Computed values

At the rev-vdW-DF2 level, Rh(CH$_{2}$CHCH$_{2}$)(CH$_{2}$CCH$_{2}$) on MnP-type RhSi(011), Si-terminated, in the b < a < c axis setting shows a shortest Rh–Si bond length between adsorbate and surface of 2.38 Å, a shortest bond from adsorbate Rh to surface Rh of 2.73 Å, a shortest C–Si bond length between adsorbate and surface of 1.92 Å, a shortest C–Rh bond length between adsorbate and surface of 2.12 Å, a largest Rh-C bond length inside the adsorbate of 2.20 Å and a maximum C–C bond distance in the adsorbate of 1.52 Å.